First-principles data

Within DFT (PBEsol), Cu substituting for Si at the (111) twin boundary in MnP-type NiSi (one solute atom per 1.14 nm²) (remark: not checked against measurements) is found to have an energy change on moving the solute from a substitutional site in bulk NiSi to the most stable segregation site of -0.02 eV.
the P-for-Si substitution at the bilayer-graphene/Pnma NiSi(010) coincidence interface (solute on the most compressed Si site, 1.13 nm² per solute atom, 4:21 surface-cell match, 12.6° rotation, graphene strain 2.4% and 1%) was studied in r2SCAN+rVV10 (remark: not checked against measurements; an idealized interface, with no sites tried inside the graphene), where its impurity segregation energy with respect to a substitutional lattice site in bulk NiSi (negative if bound) equals -0.08 eV.